Computed values

compound & symmetry & theory & result \\
\hline
Cs2Sr2PAs & P4mm, #99 & hybrid DFT (HSE06) & E_form -0.85 eV atom⁻¹ \\
Rh4NiSi2 & R-3m, #166 & hybrid DFT (HSE06) & average DOS within approximately ±0.4 eV of the Fermi level 0.511 states/eV per atom \\